Formula; Symmetry; System; Functional; Remark; E_form [eV/atom]
chromium molybdenum silicide (Cr3Mo3Si2); No. 155; (1,1) superlattice; HSE06; doubtful: it includes the strain energy of another functional's geometry; 0.1
niobium vanadium carbide (NbVC2); No. 59; (4,4) superlattice; rMS-RPBEl; -; -0.5
HfPdRuCu intermetallic; No. 123; (2,2) superlattice; PBEsol; -; -0.5
Ag4SbBi; No. 216; -; rev-vdW-DF2; doubtful: it includes the strain energy of another functional's geometry; 0.1